Calculated properties

According to G0W0@ωB97X-D3(BJ)//ωB97X-D3(BJ), gaseous SnMe(NMe2)2 (name: bis(dimethylamido)(methyl)tin) (remark: not checked against measurements) has an EB of occupied level 13 (numbered from the HOMO, degenerate levels grouped) of 14.8 eV, an EB of occupied level 14 (numbered from the HOMO, degenerate levels grouped) of 15.1 eV, an EB of occupied level 15 (numbered from the HOMO, degenerate levels grouped) of 15.6 eV, an EB of occupied level 16 (numbered from the HOMO, degenerate levels grouped) of 16.4 eV, an EB of occupied level 17 (numbered from the HOMO, degenerate levels grouped) of 19.8 eV and an EB of occupied level 18 (numbered from the HOMO, degenerate levels grouped) of 20.0 eV.
According to r2SCAN+rVV10, an O atom (in C5H7CuO2; bonded to C and Cu) of the adsorbed product of the step Cu(acac)2 → Cu(acac)* + acac* on bare W(110) (coverage 0.88 per nm²) (remark: the product may have lower forms) has an O–C bond length of 1.25 Å, an O–Cu bond length of 1.97 Å and a vertical offset Δz from the highest non-H atom of the pre-adsorption surface of 3.4 Å.